## Heusler Ni2MnSb
DFT (r2SCAN) results
calculated band gap: 0.00 eV

## Co2Fe (I4/mmm, #139)
DFT-PBE results
calculated band gap: 0.00 eV